First-principles data

Ag1 Ga4 Y2 Zn3 (space group P-4m2), Cd atom occupying a Zn lattice site (4-fold site), 1-in-12 replacement by DFT (r2SCAN) => lattice parameter a 4.136 Å, lattice constant c 10.82 Å, ⟨d⟩ from the doped site to its 4 NNs 2.672 Å, volumetric strain based on volume per atom 0.937 %
Ca1 Mg1 P1 (space group I4/mmm), In atom occupying a Mg lattice site, 1-in-10 replacement by DFT (r2SCAN) => lattice parameter a 4.137 Å, lattice constant c 14.97 Å, ⟨d⟩ from the doped site to its 8 NNs 2.943 Å, volumetric strain based on volume per atom 0.598 %
S1 Ta2, 2D form by DFT (r2SCAN) => lattice parameter a 3.319 Å, vertical height h between the lowest and highest atoms 6.932 Å
Ba3Ir4Ge4 (space group I-42m), Ru substituting for Ir, 1 in 12 by DFT (r2SCAN) => lattice parameter a 7.865 Å, lattice constant c 7.866 Å, ⟨d⟩ from the doped site to its 7 NNs 2.682 Å, volumetric strain based on volume per atom 0.015 %